DFT results

DFT-PBEsol run on orthorhombic EuAg2Si2 (space group Fmmm, #69) finished: D(E) averaged from about 0.4 eV below to about 0.4 eV above E_F = 1.581 states/eV per atom, spin polarisation in the vicinity of the Fermi level = 82.80 %, largest on-site spin moment = 6.453 μB
DFT-r2SCAN run on tetragonal ordered Cs1.5K0.5TeCl4I2 (space group P-4m2, #115) finished: conduction-band effective mass = 0.44 m₀
DFT (LDA) run on trigonal Hf2TiSiC4 (space group P3m1, #156), Nb dopant on a Ti site (Nb_Ti), site fraction 1/4 (remark: doubtful) finished: total magnetization of the cell = 0.005 μB, largest on-site spin moment = 0.001 μB
DFT-r2SCAN run on rhombohedral CaBi2SnO6 (space group R3, #146), Ti dopant on a Sn site (Ti_Sn), site fraction 1/4 finished: a-axis lattice constant = 5.865 angstrom, lattice constant c = 14.75 angstrom, avg. dopant–NN distance (6 neighbors) = 2.009 angstrom, change in average atomic volume = -1.249 %
DFT-r2SCAN run on triclinic Y9Cu2Pd22Au3 (space group P1, #1), distant pair finished: D(E) averaged from about 0.4 eV below to about 0.4 eV above E_F = 0.393 states/eV per atom, pairwise interaction energy ΔE_int (positive = repulsive) = 0.086 eV
AM05 run on hexagonal YbFe2 (space group P63/mmc, #194) (remark: 4f moments left out) finished: D(E) averaged from about 0.4 eV below to about 0.4 eV above E_F = 1.233 states/eV per atom, spin polarisation in the vicinity of the Fermi level = -28.67 %, largest on-site spin moment = 1.775 μB
DFT-HSE06 run on orthorhombic La3B2N4 (space group Immm, #71), (100) face, t_film = 7.2 Å finished: calculated band gap = 0.00 eV
DFT-PBEsol run on monoclinic Ti5Nb3C4 (space group Cm, #8), neutral Ti vacancy (V_Ti) (site 3 of 4), supercell of 24 atoms finished: D(E) averaged from about 0.4 eV below to about 0.4 eV above E_F = 0.571 states/eV per atom
GLLB-SC run on triclinic ScPS4 (scandium thiophosphate) (space group P-1, #2), sheet, thickness 1 layer finished: conduction-band effective mass = 1.05 m₀
DFT-HSE06 run on trigonal Sr6Rh2Ag (space group P-31m, #162), (11-20) face, t_film = 3.7 Å finished: calculated band gap = 0.00 eV
SCAN+rVV10 run on orthorhombic RbCu2I3 (space group Pnma, #62) (remark: doubtful: it includes the strain energy of another functional's geometry) finished: E_f = -0.84 eV per atom
PBEsol+DMFT run on monoclinic Ti4CrCN4 (space group C2/m, #12), neutral Ti vacancy (V_Ti) (next to 1 C and 5 N), supercell of 30 atoms (remark: not the ground state) finished: largest lasting magnetic moment of any d shell in the paramagnetic regime = 2.240 μB, largest instantaneous d-shell magnetic moment = 2.647 μB
HSE06+D3(BJ) run on monoclinic ordered InSe0.75S0.25 (space group Pm, #6), neutral native In interstitial (In_i), supercell of 32 atoms finished: calculated largest gap near E_F = 1.006 eV, calculated highest occupied to lowest unoccupied eigenvalue gap = 0.000 eV
DFT-r2SCAN run on orthorhombic WVO4 (space group Pmn21, #31) finished: a-axis lattice constant = 2.838 angstrom, b = 9.475 angstrom, lattice constant c = 4.740 angstrom, density = 7.784 g/cm³, nearest-neighbor distance averaged over all atoms = 1.914 angstrom
HSEsol run on orthorhombic TiIn (space group Pmma, #51), (110) face, t_film = 10.2 Å finished: D(E) averaged from about 0.2 eV below to about 0.2 eV above E_F = 0.588 states/eV per atom
DFT (LDA) run on cubic LiMgPdSn (space group F-43m, #216), (110) face, t_film = 4.5 Å finished: work function Φ = 4.01 eV
DFT-r2SCAN run on hexagonal TiNbGe (space group P-62m, #189), (10-10) face, t_film = 5.9 Å finished: calculated band gap = 0.00 eV
DFT-PBEsol run on orthorhombic ordered In0.6Ga0.2Al0.2Sb (space group Imm2, #44), neutral Ga on the Sb site (Ga_Sb) (site 3 of 5), supercell of 30 atoms finished: calculated highest occupied to lowest unoccupied eigenvalue gap = 0.000 eV
PET-OMat-S (machine-learned potential) run on tetragonal ordered Cd0.25Zn0.5Hg0.25Se (space group I-4, #82) finished: modulus of rigidity (Hill average) = 20.29 GPa, Hill-averaged Young's modulus = 53.47 GPa, ω_max(Γ) of the simulation cell = 201.3 cm^-1, mixing energy relative to CdHg3Se4 and CdZn3Se4 in the I-42m structure = 1.385 meV per atom, polycrystalline Poisson's ratio ν (Hill average) = 0.318, longitudinal wave velocity of the polycrystalline aggregate = 3.590 km/s
DFT-HSE06 run on BaAu2GaGe (space group P4/nmm), (100) surface, 4.6 Å film (remark: doubtful) finished: work function Φ = 2.94 eV
DFT (LDA) run on orthorhombic Sc3GaO6 (space group Cmc21, #36), neutral O vacancy (V_O) (site 1 of 4), supercell of 40 atoms finished: calculated largest gap near E_F = 2.188 eV, calculated highest occupied to lowest unoccupied eigenvalue gap = 2.188 eV
DFT-HSE06 run on monoclinic TiMo2Al8 (space group Cm, #8) finished: D(E) averaged from about 0.4 eV below to about 0.4 eV above E_F = 0.289 states/eV per atom
DFT-PBEsol run on tetragonal Co4CuAl5 (space group P4/mmm, #123), Sn dopant on an Al site (Sn_Al) (site 1 of 3), 20% Sn substitution finished: D(E) averaged from about 0.4 eV below to about 0.4 eV above E_F = 0.535 states/eV per atom
DFT-PBEsol run on orthorhombic CaRu2Ga3 (space group Cmcm, #63), (110) face, t_film = 6.0 Å finished: work function Φ = 3.87 eV